Simulation summary

PBE run on (010)-oriented ordered W₀.₈Mo₀.₂ surface in Fmmm, no. 69, 6.8-Å-thick slab finished: mean distance to the nearest neighbour = 2.691 Å, distance between the film's outermost nuclei = 4.355 Å, shortest distance between two atoms = 2.682 Å
PBEsol run on (11-20)-oriented Al₂NP surface in R3m, no. 160, 8.6-Å-thick slab finished: mean distance to the nearest neighbour = 1.988 Å, distance between the film's outermost nuclei = 8.001 Å, shortest distance between two atoms = 1.819 Å
r2SCAN run on intermetallic WAu in Pm-3m, no. 221 finished: mean distance to the nearest neighbour = 2.783 Å, mean distance from Au to its 8 nearest neighbours = 2.783 Å, mean distance from W to its 8 nearest neighbours = 2.783 Å
PBEsol run on VMnAlB₂ (vanadium manganese aluminum boride) in Amm2, no. 38, (010) slab, 8.7-Å-thick slab (remark: doubtful) finished: mean distance to the nearest neighbour = 1.996 Å, distance between the film's outermost nuclei = 7.363 Å, shortest distance between two atoms = 1.713 Å
PBEsol run on (100)-oriented Ti₂CSi surface in Imm2, no. 44, 5.9-Å-thick slab finished: mean distance to the nearest neighbour = 2.079 Å, distance between the film's outermost nuclei = 4.899 Å, shortest distance between two atoms = 1.909 Å
PBEsol run on (11-20)-oriented Cd₃SSeTe surface in P3m1, no. 156, 4.3-Å-thick slab finished: mean distance to the nearest neighbour = 2.539 Å, distance between the film's outermost nuclei = 3.070 Å, shortest distance between two atoms = 2.445 Å
PBE run on (110)-oriented B2 VFe surface, 10.2-Å-thick slab (remark: doubtful) finished: mean distance to the nearest neighbour = 2.428 Å, distance between the film's outermost nuclei = 8.224 Å, shortest distance between two atoms = 2.325 Å
PBEsol run on (010)-oriented ordered Ta₀.₅Nb₀.₅C surface in C2/m, no. 12, 4.7-Å-thick slab finished: mean distance to the nearest neighbour = 2.161 Å, distance between the film's outermost nuclei = 3.200 Å, shortest distance between two atoms = 2.098 Å
LDA run on (010)-oriented intermetallic FeCoNi surface in Imm2, no. 44, 5.2-Å-thick slab finished: mean distance to the nearest neighbour = 2.400 Å, distance between the film's outermost nuclei = 3.453 Å, shortest distance between two atoms = 2.400 Å
PBE run on (001)-oriented baddeleyite-type TaNO surface, 10.3-Å-thick slab finished: mean distance to the nearest neighbour = 1.977 Å, distance between the film's outermost nuclei = 9.946 Å, shortest distance between two atoms = 1.919 Å
PBEsol run on (100)-oriented ordered In₀.₂Ga₀.₈As surface in I-4, no. 82, 13.7-Å-thick slab finished: mean distance to the nearest neighbour = 2.504 Å, distance between the film's outermost nuclei = 12.69 Å, shortest distance between two atoms = 2.436 Å
PBEsol run on Nb2AsP in Imm2, (010) surface, 3.4 Å film finished: mean distance to the nearest neighbour = 2.430 Å, distance between the film's outermost nuclei = 4.781 Å, shortest distance between two atoms = 2.393 Å
LDA run on MgAg2 in Immm, (001) surface, 8.8 Å film finished: mean distance to the nearest neighbour = 2.765 Å, distance between the film's outermost nuclei = 7.074 Å, shortest distance between two atoms = 2.759 Å
PBE run on (100)-oriented intermetallic Mg₄PdZn surface in C2/m, no. 12, 15.1-Å-thick slab finished: mean distance to the nearest neighbour = 2.769 Å, distance between the film's outermost nuclei = 13.18 Å, shortest distance between two atoms = 2.739 Å
r²SCAN+D3(BJ) run on Mo3S4SeTe in Cm, sheet, 2 layers finished: mean distance to the nearest neighbour = 2.445 Å, height between the outermost atoms = 10.21 Å, mean spacing of the layers = 6.518 Å
PBEsol run on fluorite-type CoSi2 in Fm-3m, (110) surface, 3.8 Å film finished: mean distance to the nearest neighbour = 2.267 Å, distance between the film's outermost nuclei = 2.024 Å, shortest distance between two atoms = 2.267 Å
PBEsol run on CrMo3C2N2 in P-6m2, (11-20) surface, 7.1 Å film (remark: doubtful) finished: mean distance to the nearest neighbour = 2.028 Å, distance between the film's outermost nuclei = 5.669 Å, shortest distance between two atoms = 1.863 Å
PBEsol run on (10-10)-oriented ordered Sc₀.₅Ga₀.₅N surface in R-3m, no. 166, 3.6-Å-thick slab finished: mean distance to the nearest neighbour = 1.973 Å, distance between the film's outermost nuclei = 2.459 Å, shortest distance between two atoms = 1.935 Å
PBEsol run on (110)-oriented beta-caesium chloride surface, 14.6-Å-thick slab finished: mean distance to the nearest neighbour = 3.358 Å, distance between the film's outermost nuclei = 12.00 Å, shortest distance between two atoms = 3.326 Å
PBE+D3(BJ) run on niobium(IV) selenide (NbSe₂) in P6₃/mmc, no. 194, two-dimensional crystal, 2L finished: mean distance to the nearest neighbour = 2.597 Å, height between the outermost atoms = 9.712 Å, mean spacing of the layers = 6.338 Å
PBEsol run on GeSiN₂O, thin film exposing the (100) face, ~10 Å thick, indexed on the ordered crystal's axes, outermost N replaced by As finished: mean distance to the nearest neighbour = 1.749 Å, height between the outermost atoms = 9.852 Å, distance from a replaced site to the nearest atom of the rest of the film = 2.237 Å
PBEsol run on NaSbTe2 in P3m1, (11-20) surface, 15.6 Å film (remark: doubtful: the cells may differ in a second way, such as a distortion that only some of them made, so their differences needn't come from the stated change) finished: mean distance to the nearest neighbour = 2.847 Å, shortest distance between two atoms = 2.723 Å
PBE run on (11-20)-oriented A-type yttrium(III) oxide surface in P-3m1, no. 164, 7.3-Å-thick slab finished: mean distance to the nearest neighbour = 2.167 Å, distance between the film's outermost nuclei = 5.751 Å, shortest distance between two atoms = 2.101 Å
r²SCAN+D3(BJ) run on ordered InTe₀.₅Se₀.₅ in P6₃mc, no. 186, two-dimensional crystal, 2L finished: mean distance to the nearest neighbour = 2.741 Å, height between the outermost atoms = 14.16 Å, mean spacing of the layers = 8.735 Å